rs-ZnO with 16.7 cation% Li and 16.7 cation% Y, fully relaxed, single Zn32Li8Y8O48 SQS by r2SCAN+rVV10 -> ECN of O 5.6, average bond length l_av of O 2.156 Å